Computed values

| Compound | System | Theory | Remark | log₁₀(k/s⁻¹) at 200 °C | log₁₀(k/s⁻¹) at 300 °C | log₁₀(k/s⁻¹) at 400 °C |
|---|---|---|---|---|---|---|
| inward diffusion of H at the Si/Ti-terminated TiSi(210) surface | axes b < c < a, the most weakly bound atom of an adsorbed layer of 10.3 H atoms/nm² (10 per cell), with the others left on the surface, from its most stable site up to 2.15 Å deep to that 2.15 to 4.3 Å deep, no tunneling | rev-vdW-DF2 + harmonic transition-state theory | not checked against measurements; the saddle leads to a state with another adatom moved | 3.4 | 5.2 | 6.4 |
| subsurface N migration toward the (10-11) surface of Ru | nitrogen at 1.5 atoms per nm², moving from its lowest energy minimum at depths of 2.15 to 4.3 Å to its lowest at depths up to 2.15 Å | BEEF-vdW + harmonic transition-state theory on rescaled rev-vdW-DF2 geometries and vibrations | the same calculation in rev-vdW-DF2 missed its lab check | 1.2 | 3.3 | 4.7 |